Computed values

[PET-OMat-S (machine-learned potential)] orthorhombic BiLiRb2 in Cmcm: B_0 = 11 GPa
[PET-MAD-S 1.6+D3(BJ) (machine-learned potential)] tetragonal As2CsMg4P in P4/mmm: C44 = 16.53 GPa, Poisson's ratio (Voigt–Reuss–Hill average) = 0.189, aggregate compressional wave velocity V_P = 4.443 km/s, polycrystalline transverse sound velocity = 2.752 km/s, elastic Debye temperature θ_D = 306.8 K